crystal, system, functional, result
CoSi(100) slab with one Ag atom substituted at the Co site 4.3 Å below its Co/Si-terminated surface, -, rev-vdW-DF2, z(Ag) − z(top atoms of clean surface) -4.32 Å; Ag off-centering distance 0.03 Å; Ag–Si NN distance 2.47 Å; Ag–Co NN distance 2.69 Å; q_Bader(Ag) -0.47 e; maximum relaxation distance of any host atom 0.21 Å
"Ag_Ni in NiAl(110) (Al/Ni-terminated, site depth 2.1 Å)", -, rev-vdW-DF2, z(Ag) − z(top atoms of clean surface) -2.06 Å; Ag off-centering distance 0.08 Å; Ag–Al NN distance 2.58 Å; Ag–Ni NN distance 2.79 Å; q_Bader(Ag) -1.35 e; maximum relaxation distance of any host atom 0.22 Å
one silver atom incorporated on the silicon sublattice in the outermost plane of the silicon-terminated (10-12) face of NbSi2, -, rev-vdW-DF2, z(Ag) − z(top atoms of clean surface) 0.62 Å; Ag off-centering distance 0.65 Å; Ag–Nb NN distance 2.84 Å; Ag–Si NN distance 3.01 Å; q_Bader(Ag) -0.31 e; maximum relaxation distance of any host atom 0.08 Å
Ag in place of one Si atom 2.5 Å below the Si-terminated tetragonal MoSi2(112) surface, -, rev-vdW-DF2, z(Ag) − z(top atoms of clean surface) -2.38 Å; Ag off-centering distance 0.13 Å; Ag–Si NN distance 2.46 Å; Ag–Mo NN distance 2.72 Å; q_Bader(Ag) -0.43 e; maximum relaxation distance of any host atom 0.27 Å
Pt(111) slab with a single Ag-for-Pt substitution at 2.3 Å depth, -, rev-vdW-DF2, z(Ag) − z(top atoms of clean surface) -2.26 Å; Ag off-centering distance 0.04 Å; Ag–Pt NN distance 2.79 Å; q_Bader(Ag) 0.28 e; maximum relaxation distance of any host atom 0.04 Å
Ag in place of one Si atom in the top plane of the Si-terminated CoSi2(111) surface, -, rev-vdW-DF2, z(Ag) − z(top atoms of clean surface) 0.63 Å; Ag off-centering distance 0.63 Å; Ag–Co NN distance 2.56 Å; Ag–Si NN distance 3.03 Å; q_Bader(Ag) 0.01 e; maximum relaxation distance of any host atom 0.04 Å
Si-terminated PtSi(011) surface with one Si atom at 1.9 Å depth replaced by Ag, indices refer to a cell with b < a < c, rev-vdW-DF2, z(Ag) − z(top atoms of clean surface) -2.05 Å; Ag off-centering distance 0.22 Å; Ag–Si NN distance 2.63 Å; Ag–Pt NN distance 2.66 Å; q_Bader(Ag) 0.02 e; maximum relaxation distance of any host atom 0.35 Å